- MgZnGe₂O₆ (C2/c, monoclinic): vdW-DF-cx (remark: doubtful: it includes the strain energy of another functional's geometry) alloy formation enthalpy from the C2/c parent compounds MgGeO₃ and ZnGeO₃ -1.549 meV atom⁻¹